First-principles data

| formula | system | method | remark | result |
|---|---|---|---|---|
| SiH2Cl adsorbed on Co/Si-terminated CoSi(100) precovered with 8.5 Cl per nm² | 1.17 nm² cell | rev-vdW-DF2 | the surface itself rearranges; the layer rearranges into a higher form than its reference, and a lower one may exist | shortest Si-Co distance (adsorbate Si, surface Co) 2.29 Å; shortest Si(adsorbate)–Si(surface) bond length 2.75 Å; shortest H-Co distance (adsorbate H, surface Co) 1.58 Å; r_max(Si–H), adsorbate-internal bonds 1.70 Å; internal Si-Cl bond length of the adsorbate 2.08 Å |
| SiHI2 adsorbed on Si-terminated CoSi2(111) precovered with 4.0 (Cp) per nm² | slab cell with a surface area of 1.49 nm² | rev-vdW-DF2 | the layer rearranges into a higher form than its reference, and a lower one may exist | shortest Si-Co distance (adsorbate Si, surface Co) 2.30 Å; shortest Si(adsorbate)–Si(surface) bond length 2.89 Å; r_max(I–Si), adsorbate-internal bonds 2.67 Å; internal Si-H bond length of the adsorbate 1.49 Å |